Simulation summary

free-standing (011) slab of nonpolar orthorhombic (Pbcn) Hf₀.₅Zr₀.₅O₂ with 8 cation layers, indices in the a, b, c = 4.9, 5.7, 5.2 Å setting, Hf/Zr alternating plane by plane, after adsorption of 3 H₂O per side per 38 Å² cell by LDA on r2SCAN+rVV10 geometries (remark: not checked against measurements; sensitive to the arrangement of H) => magnitude of the vacuum potential step across the slab 0.22 eV
vacuum-separated HfO₂ (100) slab containing 6 cation layers and constructed from the monoclinic structure (space group P21/c), 2 N substituted for 3 O, 1× per 27 Å² surface cell on each side by HSE06 on r2SCAN+rVV10 geometries (remark: not checked against measurements) => magnitude of the vacuum potential step across the slab 0.00 eV